Calculations on rhombohedral Co3Pt2 [R-3m] (on the lattice of Pt2Cu3) with EAM (force field) (remark: without LO-TO splitting) yield a highest Γ-point phonon frequency of 276 cm^-1.
Calculations on GeSiO4 [Cmmm] with PBEsol yield an average volume per atom of 8.6 A^3/atom.
With AM05, we obtain for orthorhombic lanthanum cobalt oxide [Imma] (on the lattice of LaAlO3) a magnetization M of 0.24 μB/atom. Measurements on LaCoO3 (phase not stated) find a saturation moment per atom of 0.14 μB (film, 10 K, epitaxially strained on LSAT(111)).
Calculations on Sc6SiGeC2 [Fm-3m] (-1.6% biaxial strain in the (001) plane) with r2SCAN (remark: without LO-TO splitting) yield a highest Γ-point phonon frequency of 626 cm^-1.